Compound & Symmetry & Case & Theory & Remark & Defect formation energy [eV] \\
\hline
AlRuNbMg & No. 216 & neutral ruthenium antisite on the aluminum site (RuAl), 32-atom cell, from the pure elements & r2SCAN & - & 3.32 \\
CuRh₄Hf₅ & No. 123 & neutral copper vacancy (VCu), 40-atom cell, from the pure elements & r2SCAN & - & 1.36 \\
Al₆GaPAs₆ & No. 160 & neutral arsenic vacancy (VAs) (site 2 of 6), 42-atom cell, from the pure elements & PBEsol & - & 3.83 \\
Zn₄HgS₂Te₃ & No. 8 & neutral mercury antisite on the zinc site (HgZn) (site 2 of 4), 30-atom cell, from the pure elements & r2SCAN+D4 & doubtful: it includes the strain energy of another functional's geometry & 0.99 \\
ScPd7P2 & I4/mmm & neutral P vacancy, 30-atom cell, from the pure elements & MACE-MPA-0 (machine-learned potential) & - & 1.91 \\
RhPd₃Y₂Ge₄ & No. 115 & neutral palladium antisite on the germanium site (PdGe) (site 2 of 3), 40-atom cell, from the pure elements & optB88-vdW & doubtful: it includes the strain energy of another functional's geometry & -0.42 \\
Rh₂MgSi & No. 63 & neutral rhodium vacancy (VRh), 24-atom cell, from the pure elements & PBEsol & - & 1.93 \\
Zr3TaS8 & R-3m & neutral S interstitial, 24-atom cell, from the pure elements & HSE06+D3(BJ) & doubtful: it includes the strain energy of another functional's geometry & 0.67 \\
Co₃Fe₁₃ & No. 123 & neutral iron antisite on the cobalt site (FeCo) (site 3 of 3), 32-atom cell, Fe-rich & r2SCAN & - & 0.08 \\
Al₃LuC₃ & No. 194 & neutral aluminum vacancy (VAl) (3-fold site), 56-atom cell, from the pure elements & PBEsol & - & 5.46 \\
In₈Mg₄Ba & No. 12 & neutral nitrogen interstitial (Nᵢ), 26-atom cell, from the pure elements & r2SCAN & - & 0.19 \\
Pd₅Sr₂P₂ & No. 123 & neutral boron interstitial (Bᵢ), 36-atom cell, from the pure elements & PBEsol & - & 0.62 \\